Simulation summary

Q: What does r2SCAN give for Ge2Si in I-4m2?
A: The lowest optical phonon at the zone centre (negative if imaginary) is 91.47 cm⁻¹.